First-principles data

crystal, space group, theory, result
Mn₂Fe₆GeAs₇, #6, r2SCAN, K_0 80 GPa
Ti₂BeGe₃Te, #129, r2SCAN, shear modulus 42 GPa; E-modulus 101 GPa